DFT results

We ran r2SCANh on Li4NiP2O8 (P21/c, No. 14) and found that its band gap by r2SCANh is 4.23 eV and its excess of the least direct gap over the band gap by r2SCANh is 0.00 eV. When In11EuGe6Te35I (P1, No. 1) is calculated with r2SCANh, the band gap by r2SCANh is 1.18 eV. We ran r2SCANh on Tl2Ba5Mn5S12O48 (P2, No. 3) and found that its band gap by r2SCANh is 2.26 eV. We ran r2SCANh on Ba2Sr2Ni8V7MoO32 (P1) and found that its band gap by r2SCANh is 1.42 eV and its excess of the least direct gap over the band gap by r2SCANh is 0.00 eV.